Simulation summary

Within r²SCAN+rVV10, tetragonal PbSnTe6Tl8 (space group #87) is found to have a shear modulus μ of 18.1 GPa and an elastic modulus of 46 GPa.
pre-perovskite lead titanate was studied in r²SCAN+rVV10, where its magnetic moment equals 0.0 μB/atom.
Within r2SCAN, orthorhombic GeSn2Sr5 (space group #46) is found to have a magnetic moment of 0.0 μB/atom.
triclinic MgNNbO5Sc2 (space group #1) was studied in r2SCAN, where its calculated direct gap E_g^dir equals 3.67 eV.